Within r2SCAN, La2RhGe2 (C2/m) is found to have a (ρλ)_max (worst transport axis) of 45.8 ×10⁻¹⁶ Ω m². BaPtGe2 (Cmcm) was studied in r2SCAN, where its (ρλ)_max (worst transport axis) equals 47.7 ×10⁻¹⁶ Ω m². Within r2SCAN, Ni6InSi (P4/mmm) is found to have a (ρλ)_max (worst transport axis) of 32.6 ×10⁻¹⁶ Ω m². Within r2SCAN, Sc4HfPd5 (P4/mmm) is found to have a (ρλ)_max (worst transport axis) of 11.2 ×10⁻¹⁶ Ω m². Au3Bi2Sb (Cmcm) was studied in r²SCAN+rVV10, where its (ρλ)_max (worst transport axis) equals 12.5 ×10⁻¹⁶ Ω m². Ti2Ir2Au (P4/mbm) was studied in r2SCAN, where its (ρλ)_max (worst transport axis) equals 14.5 ×10⁻¹⁶ Ω m². Within r2SCAN, Sr2RuGaN (P4/mmm) is found to have a (ρλ)_max (worst transport axis) of 16.6 ×10⁻¹⁶ Ω m². Mg8AgAu2 (C2/m) was studied in r2SCAN, where its (ρλ)_max (worst transport axis) equals 19.7 ×10⁻¹⁶ Ω m². Ti5Rh4Ga (P4/mmm) was studied in r2SCAN, where its (ρλ)_max (worst transport axis) equals 19.2 ×10⁻¹⁶ Ω m² and its transport spin polarization equals -3 %. Within r2SCAN, CaRhSi2 (Cmcm) is found to have a (ρλ)_max (worst transport axis) of 28.6 ×10⁻¹⁶ Ω m². Within r2SCAN, V3InC (Cmcm) is found to have a (ρλ)_max (worst transport axis) of 52.3 ×10⁻¹⁶ Ω m². Mg2CuZn (Cmcm) was studied in r2SCAN, where its (ρλ)_max (worst transport axis) equals 19.4 ×10⁻¹⁶ Ω m². Within r2SCAN, LaAu4In3 (R-3m) is found to have a (ρλ)_max (worst transport axis) of 24.1 ×10⁻¹⁶ Ω m². NbNiRhZn (I-4m2) was studied in r2SCAN, where its (ρλ)_max (worst transport axis) equals 66.3 ×10⁻¹⁶ Ω m². Within r2SCAN, Yb3Sn5 (Cmcm) is found to have a (ρλ)_max (worst transport axis) of 35.2 ×10⁻¹⁶ Ω m². Within r2SCAN, SrY2Ga6 (P6/mmm) is found to have a (ρλ)_max (worst transport axis) of 22.6 ×10⁻¹⁶ Ω m².